M-type lutetium orthotantalate; r2SCAN + spin-orbit coupling; valence-band spin splitting 0.00 meV; VB spin-splitting coefficient α 0.00 eV Å; CB spin splitting 0.00 meV; coefficient α of the linear-in-k spin splitting in the conduction band 0.00 eV Å
ZrSnO4 in C2/c; r²SCAN; Sn–O nearest-neighbor distance 1.99 Å; Zr–O nearest-neighbor distance 2.10 Å
SnTaV2O8 in Cmmm; r2SCAN+U; 400–700 nm absorption cross section per volume of a sphere in water in the small-particle limit 3.7 μm²/μm³; 700–1350 nm absorption cross section per volume of a sphere in water in the small-particle limit 1.1 μm²/μm³
NiCu14Sn in Amm2; r²SCAN; plasma energy ħω_p 5.78 eV; r.m.s. Fermi speed 6.81 ×10⁵ m/s; electrical resistivity times electron MFP 10.8 ×10⁻¹⁶ Ω m²; ω_p,min 5.51 eV; Drude plasma energy (maximum over directions) 5.95 eV; figure of merit ρλ along the optimal transport axis 10.6 ×10⁻¹⁶ Ω m²
AuInGa in #216; r²SCAN; CIELAB lightness L* 87; redness (a*) -3; CIELAB b* -8; C* 9
Ra2CuHgO4 in P4/mmm; r²SCAN; average electron effective mass 0.89 m₀
lanthanum tetraphosphate in #15; r²SCAN; formation energy -2.90 eV/atom
kappa-phase Zr9Mo4Ni; r²SCAN; imaginary part of the interband dielectric function at 3 eV 20; imaginary part of the interband dielectric function at 5 eV 10